Calculated properties

bare InAs(110), surface In atom (bonded to 3 As, and to O of the adsorbate; 0.6 Å below the adsorbate-free surface's top heavy atom; one of 2 alike) beside the adsorbed product of the step MoO2Cl2 → MoO2Cl* + Cl*, coverage 0.64 per nm²; r2SCAN+rVV10 (remark: the product may have lower forms); shortest bond length In-As: 2.61 Å; longest bond length In-As: 2.64 Å; bond length In-O (to the adsorbate): 2.42 Å